| Crystal | Symmetry | System | Method | Remark | Result |
|---|---|---|---|---|---|
| AgIrS2 | R-3m, No. 166 | - | HSE06 | - | volume per atom 17.6 A^3/atom |
| B4P3Sb | P3m1 | +1% uniaxial strain along [1-100] | r2SCAN | - | energy relative to the unstrained structure 1.387 meV/atom; stress along the uniaxial loading direction (positive for tension) 3.326 GPa |
| Ta2Pt2In | I4/mmm, No. 139 | - | PET-OMAD-S (machine-learned potential) | without LO-TO splitting | highest optical phonon frequency at Γ 174 cm-1 |
| W6MoSn | Pm-3, No. 200 | - | HSE06 | - | density of states within about 0.2 eV of the Fermi energy 0.381 states/eV per atom; Hill shear modulus 115.6 GPa; aggregate Young's modulus Y (VRH) 306.1 GPa; stiffness matrix element C11 582.7 GPa; stiffness matrix element C12 141.9 GPa; stiffness matrix element C44 72.80 GPa |